Simulation summary

* Tm₆ReO₁₂(213̄4) slab (space group #148), terminated by O (out of Tm₆ReO₁₂) over Tm₆ReO₁₁ (out of Tm₆ReO₁₂) and Tm₆ReO₁₂, from the bulk band edges: HSE06 (remark: 4f levels left out) ionization energy 5.06 eV
* Ba₂LaMoO₆(111̄) slab (space group #12), terminated by O over Ba, from the bulk band edges: HSE06 ionization energy 2.52 eV
* barium triselenide (BaSe₃) (space group #113), (001) surface plane, terminated by 2 Se over Se, from the bulk band edges: r²SCAN+rVV10 ionization energy 6.13 eV
* Sc(NH3)Br3 (space group P-1), (010) surface, ending in Br over Br, from the bulk band edges: r²SCAN+rVV10 ionization energy 7.41 eV
* Ba₃SrS₄(001) slab (space group #123), terminated by BaS over BaS and SrS, from the bulk band edges: r²SCAN+rVV10 ionization energy 4.60 eV
* La₁₁Y₅O₂₄(110) slab (space group #5), terminated by LaO₂ over Y₂O₂, LaO₂ and LaO₃, from the bulk band edges: r2SCAN ionization energy 4.84 eV
* Ca5SnTe6 (space group C2/m), (10-1) surface, ending in Ca5SnTe6 over Ca5SnTe6, from the bulk band edges: HSE06 ionization energy 4.78 eV
* SrNdCuS₃(100) slab (space group #62), terminated by S over Nd and S, from the bulk band edges: HSE06 (remark: 4f levels left out) ionization energy 5.74 eV
* Sr2Fe3O3Se2 (space group Pbam), (110) surface, ending in half a plane of Fe over Se, from the bulk band edges: HSE06 ionization energy 5.28 eV
* Sr3In2P4 (space group Pnnm), (010) surface, ending in Sr over P, from the bulk band edges: r²SCAN+rVV10 ionization energy 2.95 eV
* BaNi₃V₂O₈(OH)₂(011̄5) slab (space group #166), terminated by a half-occupied layer of Ni over 2 O and O, from the bulk band edges: r²SCAN+U ionization energy 5.94 eV
* CrO2F2 (space group P21/c), (100) surface, ending in F over F and Cr, from the bulk band edges: HSE06 ionization energy 9.92 eV
* AuAlS₂(101̄0) slab (space group #194), terminated by AuS₂ over 2 Al, from the bulk band edges: HSE06 ionization energy 6.85 eV
* Sr₆CaSn(BO₃)₆(101̄1) slab (space group #148), terminated by Sr over 2 O, from the bulk band edges: HSE06 ionization energy 5.74 eV
* CsSrF3 (space group Pm-3m), (100) surface, ending in half a plane of CsF over SrF2, from the bulk band edges: r2SCAN ionization energy 7.15 eV
* ZnInAsTe(112̄0) slab (space group #160), terminated by ZnInAsTe over ZnInAsTe, from the bulk band edges: r²SCAN+rVV10 ionization energy 5.24 eV
* Na₂Mg(CO₃)₂(011̄2) slab (space group #148), terminated by O over Na, from the bulk band edges: HSE06 ionization energy 7.21 eV
* behierite (tantalum orthoborate), (110) surface plane, terminated by 2 O over TaB, from the bulk band edges: HSE06 ionization energy 9.43 eV
* C₄H₆CdClN₃O₃S(102̄) slab (space group #2), terminated by H (out of O₂H) over 2 O (out of O₂H) and C, from the bulk band edges: r²SCAN+rVV10 ionization energy 7.53 eV
* CdZnTe2 (space group Cm), (11-3) surface, ending in CdZnTe2 over CdZnTe2, from the bulk band edges: HSE06 ionization energy 5.66 eV
* clinopyroxene zinc metasilicate(110) slab, terminated by O over Zn, from the bulk band edges: r2SCAN ionization energy 8.30 eV
* Cu₂CdGeTe₂Se₂(111̄) slab (space group #5), terminated by Ge over CdTeSe, from the bulk band edges: HSE06 ionization energy 5.36 eV
* double perovskite Ba₂HoRuO₆(111) slab, terminated by a half-occupied layer of Ho over BaO₃, from the bulk band edges: r2SCAN (remark: 4f levels left out) ionization energy 2.47 eV
* KNaNdNbO₅(101) slab (space group #129), terminated by Na over 2 O, from the bulk band edges: HSE06 (remark: 4f levels left out) ionization energy 5.18 eV